First-principles data

Zr3IrCuNiAl3 [P-6] by PBEsol+DMFT → maximum long-time d-shell magnetic moment in the paramagnetic phase 0.023 μB, largest instantaneous d-electron local moment 0.977 μB, quasiparticle mass renormalisation 1.019
Zr2V3Cr [R-3m] by r²SCAN (remark: without LO-TO splitting) → highest Γ-point phonon frequency 260 1/cm
LiHS [Ama2] by HSE (remark: without LO-TO splitting) → highest Γ-point phonon frequency 2682 1/cm
CsIrO2 [P-3m1] by SevenNet-l3i5 (machine-learned potential) → lowest optical phonon frequency at Γ (imaginary shown as negative) 40.28 1/cm